First-principles data

We ran r²SCAN on Al₃GaAu₄ (P4/mmm, no. 123) and found that its density of electronic states g(E) within roughly 0.2 eV on either side of the Fermi level is 0.323 states/eV per atom.

We ran WC on AuNiPdTi (I4̄m2, no. 119) and found that its density of electronic states g(E) within roughly 0.2 eV on either side of the Fermi level is 0.408 states/eV per atom and its Fermi velocity averaged over the Fermi surface is 4.351 10⁵ m/s.

We ran HSE06 on GaCo₄Lu (F4̄3m, no. 216) and found that its density of electronic states g(E) within roughly 0.2 eV on either side of the Fermi level is 0.329 states/eV per atom, its spin polarization near the Fermi level is 18.68 % and its max. atomic spin moment m_s is 2.040 μ_B.

When Nb2Pd3 (Immm) (+3% uniaxial strain along [010], other dimensions held) is calculated with HSEsol+SOC, the density of electronic states g(E) within roughly 0.2 eV on either side of the Fermi level is 0.597 states/eV per atom.

When VAg (P4/nmm) is calculated with r²SCAN, the density of electronic states g(E) within roughly 0.2 eV on either side of the Fermi level is 0.886 states/eV per atom.

We ran PBEsol on RhP (P6₃/mmc, no. 194) and found that its density of electronic states g(E) within roughly 0.2 eV on either side of the Fermi level is 0.580 states/eV per atom and its Fermi velocity averaged over the Fermi surface is 5.679 10⁵ m/s.

When L10 PtV (+1.5% biaxial strain in the (100) plane) is calculated with r²SCAN, the density of electronic states g(E) within roughly 0.2 eV on either side of the Fermi level is 0.651 states/eV per atom, the Fermi velocity averaged over the Fermi surface is 4.768 10⁵ m/s, the strain energy per atom is 11.71 meV atom⁻¹ and the average in-plane stress (σ_xx + σ_yy)/2 (tensile > 0) is 8.686 GPa.

We ran MS2 on CuLa₂Ge (Fm3̄m, no. 225) and found that its density of electronic states g(E) within roughly 0.2 eV on either side of the Fermi level is 0.848 states/eV per atom and its Fermi velocity averaged over the Fermi surface is 2.835 10⁵ m/s.

When SiSe2F5 (C2/m) (+2.25% shear strain between [100] and [010]) is calculated with r²SCAN+SOC, the density of electronic states g(E) within roughly 0.2 eV on either side of the Fermi level is 0.111 states/eV per atom.

When VZrTi₂Ge₂ (P4̄m2, no. 115) (-1.5% biaxial strain in the (001) plane, other dimensions held) is calculated with HSEsol, the density of electronic states g(E) within roughly 0.2 eV on either side of the Fermi level is 0.651 states/eV per atom.

When NbRuMo4 (Cmm2) is calculated with r²SCAN, the density of electronic states g(E) within roughly 0.2 eV on either side of the Fermi level is 0.950 states/eV per atom, the direction-averaged Drude plasma frequency is 5.635 eV and the ρ_0λ averaged over transport directions is 8.289 10⁻¹⁶ Ω m².

When GaPdRuHf (I4̄m2, no. 119) is calculated with PBEsol, the density of electronic states g(E) within roughly 0.2 eV on either side of the Fermi level is 0.273 states/eV per atom, the Fermi velocity averaged over the Fermi surface is 6.821 10⁵ m/s, the Voigt–Reuss–Hill shear modulus is 73.44 GPa, the polycrystalline Young's modulus (Hill) is 196.0 GPa, the elastic modulus C11 is 254.6 GPa and the elastic modulus C12 is 169.1 GPa.